Computed values

crystal, case, method, remark, Xe kinetic energy after reflection [eV], fraction of incident energy retained by the reflected Xe [%], θ_out of reflected Xe w.r.t. the surface normal [°], Xe scattering angle on reflection (0 = undeflected) [°]
"Mo(110)-(2×1)-O, 0.5 ML O in threefold hollow sites", "one impact of a neutral 25 eV Xe atom, incident along the normal, on a line that passes 0.97 Å from Mo 0.1 Å below the top and 1.70 Å from Mo at the top, slab at 0 K", r²SCAN molecular dynamics, "not checked against measurements; one trajectory, not a mean", 1.87, 7.5, 15, 165